## amorphous InGaZnO4 of low density (5.53 g/cm³), Ga atom (bonded to 5 O; 3.89 Å from the defect) at an O vacancy holding two H (charge 0; as two H on metals; the missing O was bonded to 1 In, 1 Ga and 1 Zn; nearest metals Zn at 2.6 Å, In at 2.6 Å, Ga at 2.7 Å, Zn at 2.9 Å and Zn at 3.2 Å)
r2SCAN meta-GGA results
remark: not checked against measurements; a learned potential made the glass; with the core hole its sign may differ
Ga 1s BE shift (initial state only) vs. mean Ga BE of the defect-free film: -0.57 eV
initial-state Ga 1s core-level shift (CLS) from the same atom's binding energy in the pristine structure: -0.41 eV